DFT results

r²SCAN+rVV10 shifted to the HSE06 gap gives NpTlLiBr5 (No. 15) a c-axis refractive index at 589 nm of 1.83, an index of refraction for b-polarized light (589 nm) of 1.89 and an index of refraction for 589 nm light polarized perpendicular to the bc-plane of 1.89.

r²SCAN+rVV10 shifted to the HSE06 gap gives In2TlBr2Cl (No. 139) a RI at 589 nm (polarization ⊥ c) of 2.65 and a c-axis refractive index at 589 nm of 2.57.